Computed values

Calculations on Ta2Mo3S5Se5 (Cm) with r2SCAN meta-GGA (remark: doubtful: it includes the strain energy of another functional's geometry) yield a formation energy of -0.9 eV per atom.
With DFT (PBEsol), we obtain for Cd4Te3Se (Cm) a formation energy of -0.4 eV per atom.
With r2SCAN+SOC, we obtain for Sr2PdAg3Zn4 (P-4m2) a formation energy of -0.3 eV per atom.
Calculations on Ta4MoWCo10 (Fmmm) with r2SCAN meta-GGA yield a formation energy of 0.0 eV per atom.
Calculations on Ag4Hf2S4TeSe (Cm) with DFT (PBEsol) yield a formation energy of -0.7 eV per atom.
Calculations on Ni4ZnAl3 (P4/mmm) with HSE06 hybrid DFT (remark: doubtful: it includes the strain energy of another functional's geometry) yield a formation energy of -0.6 eV per atom.
Calculations on Fe4Pt4Ni (I4/mmm) with r2SCAN meta-GGA (remark: doubtful: it includes the strain energy of another functional's geometry) yield a formation energy of -0.2 eV per atom.
With PET-OMat-S (machine-learned potential), we obtain for Sn3GeSi2 (Cm) a formation energy of 0.1 eV per atom.